Calculated properties

| Crystal | Space group | System | Method | Remark | Calculated energy gap between occupied and unoccupied states [eV] |
|---|---|---|---|---|---|
| monoclinic sodium ferrite | C2/m, monoclinic | Ni(Fe) defect, 1 out of 8 | DFT (PBE) | doubtful: the moment doesn't fit the electron count, so bands are partly filled on this k-mesh | 0.000 |